{"formula": "Cl/graphene (single adatom)", "xc": "transition-state theory on r2SCAN+rVV10", "remark": "this method missed its lab check on barriers; only a scale, as the barrier is under 3 kT", "per-path rate constant for hopping in the lowest-barrier direction at 25 °C [s⁻¹]": 5e+11, "per-path rate constant for hopping in the lowest-barrier direction at 100 °C [s⁻¹]": 5.5e+11, "per-path rate constant for hopping in the lowest-barrier direction at 250 °C [s⁻¹]": 6.1e+11, "per-path rate constant for hopping in the lowest-barrier direction at 400 °C [s⁻¹]": 6.4e+11}
{"formula": "ZrO2 + 18.8 at.% Sc (cation basis), orthorhombic Pbca, antipolar, with 4.69% of O sites empty to balance the dopant charge", "case": "0 GPa, Zr26Sc6O61 quasirandom supercell, single configuration", "xc": "HSE06 on r2SCAN+rVV10 geometries", "remark": "not checked against measurements; a more distorted form of the stress-free polar phase is lower", "highest occupied level relative to that of the polar Pca2_1 phase, aligned at the anions [eV]": -0.08, "ΔE_CBM vs polar Pca21 phase (anion alignment) [eV]": 0.25}
{"formula": "otherwise H-terminated 4H-SiC(000-1) with bilayer steps", "case": "reaction N2(g) → N2* (addition to dangling bonds; one N atom bonds to each site) at two neighbouring atoms of a step's edge (bare Si and bare Si), A = 2.62 nm² per surface cell", "xc": "RPBE//r2SCAN+rVV10", "remark": "r2SCAN+rVV10 missed its lab check on barriers; a spin crossing wasn't calculated; its electronic state is in doubt", "activation energy from the adsorbed state [eV]": 0.31, "reverse activation energy [eV]": 0.39, "Ea,overall (largest energy increase from any state to a later one) [eV]": 0.35}
{"formula": "methylated amorphous SiO2 with 2.8 × 10¹⁴ Si-CH3/cm² and 1.4 × 10¹⁴ OH/cm² (SiOCH model)", "case": "reaction O-H* + Hf(NMe2)4 → O-Hf(NMe2)3* + HNMe2 (Hf(NMe2)4 = tetrakis(dimethylamido)hafnium), surface cell area 1.45 nm², p = 10 Pa", "xc": "transition-state theory on r2SCAN+rVV10", "remark": "this method missed its lab check on sticking probabilities; an upper limit; no saddle was found; one patch of a glass that a learned potential made; the slab may have a lower form", "log10 of the reactive sticking probability at 250 °C": 0.0}
{"formula": "amorphous InGaZnO4 of low density (4.75 g/cm³)", "case": "O atom (bonded to 1 In, 1 Ga and 2 Zn at 1.83 to 2.42 Å), defect-free, quenched sample 7", "xc": "HSE06 on r2SCAN geometries", "remark": "such values missed their lab check; a learned potential made the glass", "C_Q(¹⁷O) [MHz]": -3.33}
{"formula": "pristine Ru(0001)", "case": "tricarbonyl(trimethylenemethane)ruthenium adsorbed on a full inhibitor layer of trichloro(propyl)silane (bound by Si(nPr)Cl3 → SiC3H7Cl* + 2 Cl*; 1.3 per nm²), A = 1.57 nm² per cell", "xc": "optB88-vdW//r2SCAN+rVV10", "remark": "not checked against measurements; the inhibitors move aside, over an unknown barrier", "molecular E_ads, negative for exothermic adsorption [eV]": -1.16}
{"formula": "Si(100)-(2×1) passivated with one Cl per dimer atom (two per dimer)", "case": "etch step (*Si)GeCl3 + Cl(g) → *Si• + GeCl4(g) (Cl• breaking the last Ge-Si back bond, from the Ge side; once the site has reacted with 2 Cl2; Ge in place of the reacting Si atom), surface area of 1.18 nm² per cell", "xc": "rev-vdW-DF2//r2SCAN+rVV10", "remark": "r2SCAN+rVV10 missed its lab check on barriers; a lower path may exist; includes the strain of a crowded layer; semilocal DFT tends to lower or remove radicals' barriers; without the halogen atom's spin-orbit coupling", "energy of the transition state relative to the isolated reactants [eV]": -0.18}
{"formula": "brookite TiO2:Gd (2 Gd_Ti + 1 V_O per 8 f.u.)", "case": "lowest-energy configuration in the search, zero-stress geometry, symmetry P-1", "xc": "r2SCAN+rVV10", "remark": "not checked against measurements; the brookite cell is partly reconstructed; the brookite cell's phonons weren't tested", "shortest crystallographic axis length [angstrom]": 5.036, "second-largest lattice parameter [angstrom]": 5.245, "max(a, b, c) [angstrom]": 10.307, "V/f.u. [Å^3]": 33.67, "largest deviation of an atom from its ideal position [angstrom]": 1.14}
{"formula": "gas-phase ion-pair formation e⁻ + Si(iBu)Cl2 → SiCl2⁻ + iBu⁺ (rearranged) + e⁻", "xc": "PBE0-D3(BJ)//ωB97X-D3(BJ)", "remark": "not checked against measurements", "0 K thermochemical threshold energy [eV]": 7.21}
{"formula": "gas-phase abstraction from AlH(CH3)2 by NH2 to form Al(CH3)2 and NH3", "xc": "PW6B95-D3(BJ)//ωB97X-D3(BJ)", "remark": "the same calculation in ωB97M-V missed its lab check on activation energies; the saddle lies below the separated products", "doublet TS enthalpy relative to isolated reactants (T = 298 K) [kJ mol⁻¹]": -102.8}
{"formula": "a-HfO2 with a surface OH coverage of 6.7 per nm²", "case": "reaction [C2F3O2]* + Hf(NMe2)4 → NMe2* + [C2F3O2]Hf(NMe2)3* (Hf(NMe2)4 = tetrakis(dimethylamido)hafnium) at a full inhibitor layer of CF3COOH (bound by CF3COOH + OH* → C2O2F3* + H2O; 4.2 per nm²), less one molecule per cell,, surface cell area 1.19 nm², p = 10 Pa", "xc": "transition-state theory on r2SCAN+rVV10", "remark": "not checked against measurements; from a constrained structure, not a true saddle; in the adsorbed product the ligand only bridges to the surface; one patch of a glass that a learned potential made; the constraint may raise the top; the product can fall back, so it assumes a further step that takes 1 s; with estimated vibrations", "log10 of the net rate per site in s⁻¹ at 150 °C, ignoring competing reactions": -14.9, "log10 of the net rate per site in s⁻¹ at 250 °C, ignoring competing reactions": -16.0, "log10 of the net rate per site in s⁻¹ at 350 °C, ignoring competing reactions": -16.8}
{"formula": "a free-standing (110) film of 8 cation layers cut from cubic (Fm-3m) ZrO2", "case": "bare", "xc": "HSE06 on r2SCAN+rVV10 geometries", "remark": "not checked against measurements", "E(parent bulk) − E(monoclinic P21/c bulk) [meV per cation]": 169.9}